{"formula": "non-crystalline In-Ga oxide of metal composition In:Ga = 1:1", "case": "O atom (bonded to 3 In; 3.14 Å from the defect) at an O vacancy (charge 0; the missing O was bonded to 3 Ga; nearest metals Ga at 1.5 Å, Ga at 1.7 Å, Ga at 2.5 Å, In at 3.0 Å and Ga at 3.3 Å)", "xc": "HSE06 on r2SCAN geometries", "remark": "such values missed their lab check; a learned potential made the glass", "quadrupole coupling C_Q of ¹⁷O [MHz]": 4.37}